Relaxed structures from a DFT study of interstitial Li at the perfect basal screw dislocation in GaN (P63mc)

They can include metastable forms and reference structures, such as a clean host or a free molecule. Learned potentials proposed many of the starting structures, and made any amorphous part.

The defect in the dipole's cell (Ga288LiN288), relaxed in r2SCAN:
577
Lattice="16.6421 -15.5336 1.5917 16.5744 15.5336 -1.592 0 0 12.7345" pbc="T T T"
N 23.268 7.454 -0.677
Ga 10.365 8.083 -0.627
N 12.207 7.452 -0.475
Ga 21.421 8.103 -0.511
N 21.436 10.049 -0.492
Ga 12.209 10.669 -0.489
N 21.413 4.875 -0.397
Ga 12.219 5.501 -0.416
N 17.739 7.458 -0.405
Ga 15.897 8.091 -0.398
N 15.902 10.041 -0.402
Ga 17.74 10.681 -0.396
N 15.904 4.865 -0.312
Ga 17.737 5.508 -0.321
N 17.737 12.63 -0.322
Ga 15.898 13.264 -0.299
N 12.204 2.265 -0.182
Ga 21.398 2.92 -0.242
N 17.722 2.273 -0.135
Ga 15.889 2.916 -0.144
N 15.925 -0.318 0.138
Ga 17.752 0.326 0.114
N 21.439 -0.325 0.2
Ga 12.239 0.321 0.182
N 3.861 2.275 0.208
Ga 29.761 2.912 0.199
N 17.765 -2.904 0.325
Ga 15.927 -2.267 0.3
Ga 23.244 0.331 0.268
N 25.982 2.295 0.307
N 12.245 -2.913 0.392
Ga 21.457 -2.278 0.417
N 10.429 -0.32 0.379
Ga 10.413 -2.261 0.535
N 23.296 -2.894 0.626
Ga 7.61 2.905 0.561
N 7.613 4.854 0.611
N 10.405 -5.487 0.656
Ga 23.308 -4.851 0.654
Ga 26.113 5.616 0.747
N 27.012 -5.498 0.938
Ga 6.699 -4.838 0.941
Ga 24.192 8.112 0.896
N 6.691 -2.888 0.967
N 24.257 4.838 0.97
Ga 9.443 5.491 0.965
N 9.431 7.444 0.95
Ga 27.018 -2.264 1.053
N 20.501 7.462 1.096
Ga 13.135 8.087 1.124
N 13.138 10.037 1.108
Ga 20.504 10.684 1.118
N 28.85 -2.916 1.2
Ga 4.854 -2.267 1.177
N 27.028 -0.31 1.199
N 9.392 2.251 1.245
Ga 24.142 2.823 1.169
N 13.147 4.861 1.199
Ga 20.488 5.515 1.199
N 14.976 7.454 1.194
Ga 18.658 8.097 1.18
N 18.665 10.046 1.188
Ga 14.976 10.675 1.191
Ga 6.645 0.354 1.318
N 18.66 4.87 1.278
Ga 14.98 5.504 1.266
N 14.975 12.625 1.276
Ga 18.66 13.269 1.278
N 4.838 -0.318 1.391
Ga 28.847 0.317 1.403
N 20.466 2.272 1.39
Ga 13.133 2.914 1.4
Ga 18.639 2.919 1.436
N 32.539 -0.319 1.454
Ga 1.151 0.328 1.48
N 14.967 2.272 1.462
N 15.01 -13.266 1.723
N 18.682 -0.317 1.731
Ga 14.998 0.324 1.712
Ga 20.506 0.333 1.747
Ga 18.682 -12.612 1.751
N 13.174 -0.319 1.789
N 28.806 2.267 1.766
Ga 4.796 2.927 1.84
N 18.698 -10.662 1.911
Ga 15.02 -10.029 1.92
N 15.007 -2.908 1.908
Ga 18.689 -2.268 1.908
Ga 26.983 2.921 1.92
N 13.179 -10.674 1.989
Ga 20.536 -10.021 1.998
N 15.007 -8.08 1.994
Ga 18.695 -7.44 2.009
N 18.696 -5.49 1.999
Ga 15.01 -4.856 1.995
N 20.526 -2.905 2.01
Ga 13.17 -2.266 1.956
N 24.287 -0.306 2.02
Ga 9.444 0.324 1.962
N 6.59 2.244 2.025
N 20.533 -8.073 2.095
Ga 13.17 -7.442 2.064
N 13.17 -5.496 2.078
Ga 20.536 -4.858 2.072
N 9.463 -2.9 2.169
Ga 24.246 -2.259 2.227
N 27.023 4.864 2.222
Ga 6.664 5.489 2.192
N 9.473 -8.025 2.255
Ga 24.236 -7.449 2.301
N 24.242 -5.493 2.267
Ga 9.473 -4.844 2.264
N 7.633 -5.479 2.514
Ga 26.08 -4.856 2.515
Ga 7.64 -2.249 2.549
N 23.273 7.44 2.501
N 26.07 -2.902 2.603
N 10.389 4.853 2.597
Ga 23.276 5.49 2.592
Ga 10.365 8.083 2.556
N 12.207 7.452 2.709
Ga 21.431 8.095 2.673
N 21.438 10.045 2.692
Ga 12.211 10.668 2.694
N 3.923 -2.9 2.768
Ga 29.779 -2.272 2.817
N 7.686 -0.308 2.759
Ga 26.052 0.319 2.808
N 23.172 2.233 2.802
Ga 10.377 2.91 2.834
N 21.435 4.875 2.779
Ga 12.219 5.501 2.767
N 17.739 7.458 2.779
Ga 15.897 8.092 2.786
N 15.902 10.041 2.781
Ga 17.739 10.681 2.788
N 15.903 4.865 2.872
Ga 17.736 5.509 2.864
N 17.736 12.631 2.861
Ga 15.898 13.265 2.884
N 2.079 -0.316 3.046
N 29.782 -0.321 2.979
Ga 3.903 0.341 3.032
N 12.203 2.265 3.001
N 17.72 2.274 3.049
Ga 15.888 2.916 3.039
Ga 21.374 2.925 2.954
Ga 31.61 0.32 3.061
N 17.761 -13.26 3.321
Ga 15.933 -12.619 3.331
N 15.925 -0.317 3.321
Ga 17.752 0.327 3.297
N 21.44 -0.325 3.389
Ga 12.239 0.321 3.366
N 3.862 2.276 3.392
Ga 29.746 2.91 3.372
N 15.939 -10.669 3.498
Ga 17.777 -10.025 3.509
N 17.766 -2.904 3.508
Ga 15.927 -2.267 3.484
Ga 23.25 0.325 3.481
N 25.99 2.257 3.505
N 21.463 -10.656 3.592
Ga 12.282 -10.024 3.62
N 17.771 -8.076 3.593
Ga 15.933 -7.441 3.586
N 15.932 -5.492 3.588
Ga 17.771 -4.854 3.583
N 12.247 -2.91 3.575
Ga 21.457 -2.278 3.602
N 10.429 -0.32 3.563
N 12.244 -8.076 3.667
Ga 21.465 -7.444 3.701
N 21.468 -5.49 3.68
Ga 12.251 -4.852 3.677
Ga 10.413 -2.261 3.72
Ga 7.61 2.905 3.745
Ga 10.417 -7.41 3.844
N 10.408 -5.475 3.848
Ga 23.307 -4.851 3.837
N 23.296 -2.894 3.809
N 7.613 4.855 3.795
Ga 26.056 5.502 3.845
N 23.302 -8.09 3.871
N 27.013 -5.497 4.12
Ga 6.699 -4.837 4.13
Ga 9.443 5.491 4.148
N 9.431 7.444 4.134
Ga 24.202 8.092 4.076
N 6.691 -2.887 4.152
Ga 27.02 -2.271 4.237
Ga 24.215 2.9 4.247
N 24.225 4.853 4.172
N 20.503 7.46 4.278
Ga 13.135 8.086 4.307
N 13.139 10.035 4.291
Ga 20.505 10.682 4.3
N 28.854 -2.917 4.382
Ga 4.854 -2.266 4.361
N 27.036 -0.323 4.387
N 9.392 2.251 4.429
N 13.147 4.861 4.383
Ga 14.98 5.504 4.45
Ga 20.5 5.514 4.377
N 14.976 7.454 4.377
Ga 18.661 8.096 4.363
N 18.666 10.045 4.371
Ga 14.977 10.674 4.374
Ga 6.645 0.355 4.502
N 18.666 4.872 4.459
N 14.977 12.624 4.46
Ga 18.66 13.268 4.461
N 4.838 -0.317 4.575
N 32.538 -0.319 4.635
Ga 28.85 0.314 4.587
N 14.965 2.272 4.645
N 20.456 2.271 4.577
Ga 13.132 2.914 4.583
Ga 18.634 2.921 4.621
Ga 1.151 0.328 4.662
N 15.002 -13.264 4.903
Ga 18.682 -12.612 4.935
N 18.68 -0.318 4.915
Ga 14.997 0.324 4.896
Ga 20.502 0.333 4.931
N 13.174 -0.32 4.973
N 28.811 2.261 4.95
Ga 4.796 2.927 5.023
N 18.698 -10.662 5.095
Ga 15.027 -10.03 5.109
N 15.007 -2.908 5.092
Ga 13.17 -2.266 5.142
Ga 18.688 -2.269 5.092
Ga 9.444 0.324 5.146
Ga 26.989 2.906 5.106
N 13.193 -10.676 5.18
Ga 20.536 -10.022 5.182
N 15.012 -8.08 5.179
Ga 18.695 -7.44 5.192
N 18.695 -5.49 5.183
Ga 15.011 -4.856 5.18
N 20.526 -2.905 5.194
N 24.292 -0.319 5.204
N 6.59 2.245 5.208
N 20.533 -8.073 5.278
Ga 13.177 -7.441 5.253
N 13.172 -5.495 5.263
Ga 20.536 -4.858 5.255
N 9.467 -8.082 5.428
N 9.462 -2.898 5.354
Ga 24.246 -2.266 5.412
N 27.004 4.848 5.377
Ga 6.664 5.489 5.376
Ga 24.236 -7.451 5.484
N 24.242 -5.495 5.45
Ga 9.47 -4.843 5.453
N 7.634 -5.49 5.696
Ga 26.08 -4.861 5.699
Ga 7.639 -2.249 5.734
N 23.27 7.444 5.688
Ga 10.366 8.081 5.739
N 26.071 -2.908 5.788
N 10.388 4.853 5.781
Ga 23.269 5.493 5.777
N 7.686 -0.308 5.943
N 23.19 2.236 5.927
N 12.208 7.451 5.892
Ga 21.431 8.094 5.856
N 21.437 10.044 5.875
Ga 12.212 10.665 5.877
N 3.923 -2.901 5.952
Ga 29.781 -2.275 6
Ga 26.055 0.31 5.987
Ga 10.376 2.91 6.018
N 21.431 4.874 5.966
Ga 12.219 5.501 5.951
Ga 17.74 5.509 6.046
N 17.74 7.458 5.962
Ga 15.899 8.091 5.969
N 15.902 10.04 5.965
Ga 17.741 10.68 5.972
N 17.738 12.629 6.045
Ga 21.394 2.922 6.124
N 15.905 4.866 6.055
Ga 15.899 13.263 6.067
N 2.079 -0.316 6.229
N 29.787 -0.325 6.162
Ga 3.903 0.34 6.215
Ga 31.612 0.319 6.244
N 12.203 2.265 6.185
N 17.715 2.273 6.232
Ga 15.885 2.916 6.223
N 17.759 -13.26 6.504
Ga 15.929 -12.62 6.511
N 15.923 -0.318 6.505
Ga 12.238 0.321 6.55
Ga 17.749 0.326 6.48
N 21.443 -0.324 6.571
Ga 23.25 0.34 6.647
N 3.862 2.275 6.575
Ga 29.748 2.91 6.551
N 15.943 -10.671 6.686
Ga 17.779 -10.026 6.694
N 17.765 -2.905 6.691
Ga 15.927 -2.267 6.668
N 10.429 -0.32 6.747
N 25.999 2.244 6.693
N 21.463 -10.656 6.776
Ga 12.261 -10.031 6.792
N 12.242 -8.082 6.848
N 17.772 -8.076 6.778
Ga 15.935 -7.441 6.771
N 15.933 -5.493 6.773
Ga 17.772 -4.855 6.767
N 12.244 -2.915 6.759
Ga 21.459 -2.278 6.785
Ga 21.465 -7.446 6.885
N 21.467 -5.493 6.863
Ga 12.245 -4.86 6.861
Ga 10.412 -2.262 6.904
Ga 7.61 2.904 6.929
Ga 10.403 -7.443 7.007
N 10.404 -5.495 7.027
Ga 23.307 -4.857 7.02
N 23.295 -2.901 6.992
N 7.613 4.854 6.979
Ga 26.055 5.492 7.001
N 23.302 -8.09 7.055
N 27.014 -5.5 7.304
Ga 6.7 -4.845 7.312
N 6.691 -2.893 7.336
Ga 9.443 5.49 7.332
N 9.431 7.444 7.318
Ga 24.203 8.085 7.259
Ga 27.024 -2.278 7.419
Ga 24.221 2.899 7.37
N 24.225 4.848 7.36
Ga 4.855 -2.269 7.545
N 20.504 7.458 7.464
Ga 13.135 8.086 7.491
Ga 18.662 8.095 7.547
N 13.14 10.035 7.476
Ga 20.506 10.68 7.484
N 28.857 -2.921 7.565
N 27.043 -0.331 7.567
N 9.392 2.251 7.613
N 13.147 4.861 7.567
N 18.666 4.871 7.644
Ga 14.981 5.504 7.633
Ga 20.502 5.511 7.559
N 14.976 7.454 7.561
N 18.666 10.044 7.555
Ga 14.978 10.673 7.558
N 14.979 12.622 7.643
Ga 18.66 13.267 7.645
Ga 6.645 0.353 7.686
N 20.454 2.27 7.748
N 4.838 -0.319 7.759
N 32.54 -0.32 7.818
Ga 1.153 0.327 7.846
Ga 28.855 0.31 7.768
N 14.965 2.271 7.83
Ga 13.133 2.914 7.767
Ga 18.634 2.92 7.8
N 15.004 -13.265 8.087
Ga 18.683 -12.613 8.117
N 18.678 -0.32 8.097
Ga 14.996 0.323 8.079
Ga 20.499 0.332 8.109
N 28.816 2.257 8.133
N 13.173 -0.321 8.157
Ga 4.795 2.926 8.207
N 18.699 -10.662 8.28
Ga 15.021 -10.031 8.289
N 15.006 -2.909 8.276
Ga 13.169 -2.269 8.325
Ga 18.687 -2.27 8.275
Ga 9.444 0.324 8.329
Ga 26.992 2.899 8.278
N 13.185 -10.677 8.357
Ga 20.536 -10.022 8.367
N 15.009 -8.081 8.362
Ga 13.172 -7.444 8.432
Ga 18.695 -7.441 8.377
N 13.171 -5.498 8.446
N 18.695 -5.491 8.367
Ga 15.009 -4.857 8.363
Ga 20.536 -4.861 8.438
N 20.525 -2.908 8.375
N 24.3 -0.332 8.379
N 6.59 2.244 8.392
N 20.533 -8.074 8.463
N 9.462 -2.904 8.537
N 27.003 4.843 8.548
N 9.466 -8.092 8.61
N 24.242 -5.495 8.635
Ga 9.471 -4.851 8.631
Ga 24.25 -2.277 8.591
Ga 6.664 5.489 8.56
Ga 24.236 -7.451 8.668
N 7.634 -5.495 8.881
Ga 26.082 -4.863 8.884
Ga 7.64 -2.252 8.916
N 23.274 7.43 8.878
Ga 10.366 8.082 8.924
N 26.075 -2.911 8.973
N 10.389 4.853 8.965
Ga 23.276 5.477 8.966
Ga 21.433 8.09 9.04
N 3.924 -2.903 9.136
N 7.686 -0.31 9.126
N 23.16 2.197 9.059
Ga 12.219 5.501 9.135
N 12.208 7.451 9.076
N 17.739 7.457 9.145
N 15.902 10.04 9.149
N 21.438 10.041 9.059
Ga 12.212 10.666 9.062
Ga 29.783 -2.281 9.182
Ga 26.059 0.293 9.162
Ga 10.377 2.91 9.202
N 15.904 4.865 9.238
N 21.436 4.869 9.154
Ga 17.737 5.508 9.228
Ga 15.898 8.091 9.153
Ga 17.74 10.68 9.155
N 17.737 12.63 9.229
N 29.792 -0.33 9.343
Ga 21.379 2.918 9.298
Ga 15.898 13.263 9.252
N 2.079 -0.316 9.413
Ga 3.903 0.34 9.399
Ga 31.617 0.317 9.426
N 12.203 2.265 9.369
N 17.72 2.273 9.417
Ga 15.888 2.915 9.407
N 17.762 -13.26 9.686
Ga 15.934 -12.62 9.691
N 15.924 -0.318 9.689
Ga 12.238 0.321 9.733
Ga 17.751 0.326 9.663
Ga 29.766 2.909 9.722
N 21.431 -0.334 9.751
Ga 23.239 0.298 9.812
N 3.861 2.275 9.759
N 15.938 -10.67 9.869
Ga 17.775 -10.026 9.878
N 12.245 -2.917 9.943
N 17.765 -2.905 9.875
Ga 15.927 -2.268 9.851
N 10.429 -0.321 9.93
N 26.005 2.232 9.873
N 21.463 -10.657 9.96
Ga 12.261 -10.033 9.969
N 12.24 -8.085 10.031
N 17.77 -8.077 9.962
Ga 15.932 -7.443 9.954
N 15.932 -5.494 9.957
N 21.467 -5.492 10.047
Ga 12.245 -4.861 10.043
Ga 17.771 -4.856 9.95
Ga 21.453 -2.286 9.968
Ga 21.465 -7.445 10.069
Ga 10.412 -2.263 10.086
Ga 7.61 2.905 10.112
N 23.302 -8.09 10.239
Ga 10.403 -7.443 10.181
N 10.404 -5.497 10.21
Ga 23.307 -4.855 10.205
N 23.295 -2.898 10.176
N 7.613 4.854 10.162
Ga 26.072 5.503 10.16
Ga 24.203 8.094 10.439
N 27.014 -5.499 10.49
Ga 6.7 -4.844 10.493
N 6.691 -2.892 10.519
Ga 24.182 2.815 10.482
Ga 9.443 5.491 10.516
N 9.431 7.444 10.502
Ga 27.023 -2.275 10.606
N 24.232 4.803 10.57
N 20.502 7.459 10.646
Ga 4.855 -2.268 10.727
Ga 20.49 5.512 10.739
N 14.976 7.454 10.745
Ga 13.135 8.087 10.676
Ga 18.659 8.096 10.73
N 13.139 10.036 10.66
N 18.666 10.045 10.738
Ga 14.977 10.673 10.742
Ga 20.504 10.683 10.665
N 28.856 -2.918 10.75
N 27.042 -0.323 10.756
N 9.392 2.25 10.796
N 13.147 4.861 10.75
N 18.661 4.869 10.826
Ga 14.98 5.504 10.817
N 14.977 12.623 10.828
Ga 18.66 13.268 10.829
N 4.838 -0.319 10.942
Ga 6.645 0.354 10.869
N 20.469 2.27 10.939
N 32.538 -0.32 11.004
Ga 1.151 0.327 11.03
Ga 28.866 0.289 10.951
N 14.967 2.271 11.014
Ga 13.133 2.914 10.951
Ga 18.64 2.918 10.987
N 15.014 -13.267 11.267
Ga 18.682 -12.613 11.302
N 13.174 -0.321 11.34
N 18.68 -0.318 11.281
Ga 14.997 0.323 11.263
Ga 20.502 0.331 11.296
N 28.863 2.241 11.312
Ga 27.071 2.839 11.428
Ga 4.795 2.927 11.39
N 13.174 -10.679 11.543
N 18.698 -10.662 11.463
Ga 15.016 -10.031 11.474
Ga 20.535 -10.022 11.55
N 15.006 -8.082 11.546
Ga 15.009 -4.858 11.546
N 15.006 -2.909 11.459
Ga 13.169 -2.268 11.507
Ga 18.687 -2.27 11.459
Ga 9.444 0.324 11.513
N 20.533 -8.073 11.646
Ga 13.169 -7.447 11.616
Ga 18.694 -7.44 11.56
N 13.17 -5.5 11.63
N 18.695 -5.491 11.551
Ga 20.536 -4.86 11.623
N 20.525 -2.907 11.562
N 24.29 -0.316 11.561
N 6.59 2.244 11.576
N 9.463 -2.901 11.719
Ga 6.664 5.489 11.744
N 9.466 -8.09 11.793
N 24.242 -5.494 11.819
Ga 9.472 -4.846 11.811
Ga 24.247 -2.267 11.777
N 26.964 4.831 11.755
Ga 24.236 -7.45 11.852
N 7.635 -5.491 12.064
Ga 26.08 -4.86 12.068
Ga 7.64 -2.249 12.099
N 10.389 4.853 12.148
N 26.071 -2.906 12.156
Li 25.182 4.018 12.175
Ga 23.217 5.524 12.154
N 3.923 -2.901 12.319
N 7.687 -0.309 12.309
Ga 26.045 0.321 12.35
N 23.208 2.252 12.328
Ga 29.782 -2.279 12.372
Ga 10.377 2.91 12.385
N 29.787 -0.329 12.537
N 2.078 -0.316 12.597
Ga 3.903 0.341 12.582
Ga 31.613 0.318 12.614
N 17.76 -13.26 12.871
Ga 15.932 -12.621 12.879
N 15.938 -10.671 13.05
N 21.463 -10.656 13.143
Ga 17.776 -10.026 13.06
N 17.77 -8.077 13.145
Ga 15.932 -7.442 13.137
N 15.932 -5.493 13.14
Ga 17.771 -4.855 13.134
Ga 12.247 -10.039 13.161
N 12.234 -8.09 13.217
N 21.468 -5.491 13.231
Ga 12.247 -4.856 13.226
Ga 21.465 -7.444 13.252
N 23.302 -8.09 13.422
Ga 10.408 -7.428 13.36
